Computed values

1. c-BN, Be incorporated on the B sublattice adjacent to Si incorporated on the B sublattice, charge 0, Cs symmetry, atom: the defect's Si, with 4 N as neighbours: r²SCAN single-atom (Einstein) wavenumber (stiffest axis, with all other atoms held) 722 cm-1, single-atom (Einstein) wavenumber (middle axis, with all other atoms held) 682 cm-1, single-atom (Einstein) wavenumber (softest axis, with all other atoms held) 664 cm-1
2. a-InGaZnO (In:Ga:Zn = 1:4:1), O atom (bonded to 1 In, 1 Ga and 1 Zn; 3.69 Å from the defect) at interstitial H (charge +1; as a hydroxyl; nearest metals Ga at 2.3 Å, In at 2.5 Å, In at 2.5 Å, Ga at 2.6 Å and Ga at 2.8 Å): LAK on r2SCAN geometries (remark: such values missed their lab check; a learned potential made the glass) quadrupole coupling C_Q of ¹⁷O 4.33 MHz
3. (101)-oriented alpha-cristobalite SiO₂ with 4.9 Q3 Si-OH surface sites per nm², band of the Hf-O stretch of OH bonded to Hf (mixed with the motion of the slab's own bonds; the higher in wavenumber of 2 such; one mode per cell) at the reacting site before the step O-Hf(C5H5)(OH)2* + H2O → O-Hf(OH)3* + CpH (earlier: HfCp(NMe2)3 binds at O-H and loses NMe2 as HNMe2, then H2O replaces the grafted group's NMe2 with OH, releasing HNMe2 (twice)), 1.6 nm² cell: rev-vdW-DF2 (remark: not checked against measurements; less sure, as it couples to atoms that were held) infrared intensity (per cell, field normal to the surface) 4.3 km/mol
4. gallium zinc oxide (amorphous, 5 Ga per 1 Zn), Zn atom (neighbours O at 1.91, 1.93, 2.00 and 2.03 Å; nearest metal Ga at 2.84 Å; 2.54 Å from the defect) at an O vacancy (charge +2; the missing O was bonded to 3 Ga and 1 Zn; nearest metals Ga at 1.9 Å, Ga at 2.3 Å, Zn at 2.5 Å, Ga at 2.8 Å and Ga at 3.0 Å): LAK ΔSCF on r2SCAN geometries (remark: not checked against measurements; a learned potential made the glass; includes a lasting rearrangement of the glass; without the cell's charged background, about 0.2 eV higher per unit of positive charge) core-level Zn 2p binding-energy shift (relative to its element's mean in the defect-free film) -0.20 eV
5. clean Ni(111), ordered monolayer of the phosphonic acid C8H19O3P (R-PO(OH)2 → RPO3H* + ½ H2, R = octyl), 3.85 molecules per nm², 1 per cell: optB88-vdW on rev-vdW-DF2 geometries (remark: this kind of calculation missed its lab check; such changes were mostly too negative; noisy by about 0.05 eV) change in work function on coating -1.13 eV
6. prereaction complex for gas-phase formation of WO(NH₂)₃F and HF from WO(NH₂)₂F₂ and NH₃ by protonolysis, singlet: r2SCAN-D4//ωB97X-D3(BJ) (remark: not checked against measurements) enthalpy at 298 K relative to the separated reactants -72.9 kJ/mol
7. the aqueous cleavage of the Si-Si bond of SiH(OH)2-SiH3 (a cluster model of silicon) by HF with H3O⁺, 3 further explicit waters, etchant at 1 mol/L, its parts already together, associative path: PBE0-D3(BJ)/SMD//B3LYP-D4 (remark: this method missed its lab check) Gibbs energy barrier at 25 °C (largest rise from the reactants or any minimum reached first) 102.1 kJ/mol, log10 of the Eyring rate per bond in s⁻¹ (25 °C, 1 mol/L of preassociated etchant) -5.1
8. isolated W adatom on Ru(0001) whose top layer contains Ge at a fraction of 1/4: GGA-PBEsol (remark: the added element's arrangement is assumed) distance to the nearest Ru atom (at the easiest hop's saddle) 2.23 Å, height above the clean surface's outermost atom (at the easiest hop's saddle) 1.51 Å, Bader charge (at the easiest hop's saddle) 0.42 e, magnitude of its Hirshfeld spin moment (at the easiest hop's saddle) 0.00 μB
9. 4H-SiC (P63mc), As on Si's site next to interstitial H, on the quasi-cubic site of Si, net spin 1 μB at charge +1 and 0 μB at charge 0, in a metastable form at charge +1: HSE (remark: one charge is never the lowest (negative U)) mass-weighted displacement ΔQ between the charge states (+1/0) 1.01 amu^½ Å, largest displacement of an atom between the charge states (+1/0) 0.15 Å
10. a bilayer of α-In2Se3-type Ga2Te3 (fourfold side up) on α-In2Se3-type Ga2Te3 (fourfold side down) in AbBcA CaBbC stacking, sites lettered from the bottom, anions in capitals: LDA (remark: not checked against measurements; rough, as the gap is nearly or fully closed; a layer's own planes slip at some shifts, so it may keep its form only by symmetry; a layer's own planes begin to slip between the stable stackings) energy relative to AbBcA BcAaB stacking 28.17 meV per unit cell
11. aqueous cleavage of the Si-O bond of Si-OH at a corner of the cage Si4O6, whose other corners bear H (a cluster model of SiO2) by acid hydrolysis with H3O⁺, 3 further explicit waters, etchant at 1 mol/L, associative path: ωB97M-V/SMD//B3LYP-D4 (remark: this method missed its lab check; probably too high, as the hydronium must stay beside the bond) Gibbs energy of the third intermediate relative to the separated reactants (adduct, 25 °C) 63.0 kJ/mol, Gibbs energy of the fourth transition state relative to the separated reactants (Si-O breaks, 25 °C) 67.5 kJ/mol, Gibbs energy of the product complex relative to the separated reactants (25 °C) 35.4 kJ/mol
12. indium gallium oxide (amorphous, 1 In per 1 Ga), In atom (bonded to 5 O at 2.02 to 2.21 Å), defect-free, quenched sample 7: r2SCAN with semicore states (remark: such values missed their lab check, which had only other elements; a learned potential made the glass; the sign means little, as η is near 1) quadrupole coupling C_Q of ¹¹⁵In 404 MHz
13. reaction RhCp(CO)2* + H* → Rh(CO)2* + CpH* on Rh(111): harmonic transition-state theory on RPBE//rev-vdW-DF2 (remark: a ligand is bound by another atom than usual; the path may rise further; only an estimate, as no saddle converged) log10 of the backward rate constant in s⁻¹ (300 °C, per site at unit coverages) 10.8
14. cleavage of the Si–N bond of the silicon nitride cluster model Si(OH)₃-NHSiH₃ by H₃PO₄ in aqueous solution, 1 further explicit water, etchant at 1 mol/L, associative path: ωB97M-V/SMD//B3LYP-D4 (remark: this method missed its lab check; the change with temperature is unreliable; ωB97M-V's Si-N barriers are far below those from measured etch rates) Gibbs energy barrier at 80 °C (largest rise from the reactants or any minimum reached first) 45.4 kJ/mol, log10 of the Eyring rate per bond in s⁻¹ (80 °C, 1 mol/L of etchant) 6.2, Gibbs energy barrier at 160 °C (largest rise from the reactants or any minimum reached first) 61.7 kJ/mol, log10 of the Eyring rate per bond in s⁻¹ (160 °C, 1 mol/L of etchant) 5.5
15. W₂C (P3̄1m, trigonal), Pd diffusion via vacancies, on W's site, paired with a vacancy of W: r²SCAN (remark: not checked against measurements) solute-vacancy binding energy (positive if they attract) 0.27 eV
16. CCH₂CH₂C on the (111) surface of iridium precovered with 3.9 nitrogen atoms per nm², 1.03 nm² cell: rev-vdW-DF2 net Bader charge on the adsorbate -0.40 e, work function change on adsorption -0.80 eV, highest harmonic wavenumber of the adsorbate 2989 cm-1